HSE06 hybrid DFT gives nitrogen vacancy near the Si3N4/Si(001) interface (depth 0.1 Å in Si (interface 1), site coordinated by 3 Si) (remark: one site in one model; shallow levels aren't counted) a thermodynamically stable charge state with the Fermi level at the Si valence band maximum of 1 e and a thermodynamically stable charge state for E_F at the Si CBM of -1 e. HISS predicts that interstitial H near the SiO2/Si(110) interface (interface 2, 0.1 Å deep in Si, 2 bonded Si neighbours when charged +1, 1 when charged -1) (remark: one site in one model; shallow levels aren't counted; its depth differs with its charge) has a thermodynamically stable charge state with the Fermi level at the Si valence band maximum of 1 e and a thermodynamically stable charge state for E_F at the Si CBM of -1 e. HISS predicts that a Si dangling bond (backed by three Si, a centre of the Pb family) near the interface of Si(110) with a SiO2 interlayer beneath HfO2 (0.8 Å beneath the top (110) surface of Si in contact with SiO2, interface 1) (remark: one site in one model; shallow levels aren't counted) has a thermodynamically stable charge state with the Fermi level at the Si valence band maximum of 1 e and a thermodynamically stable charge state for E_F at the Si CBM of -1 e.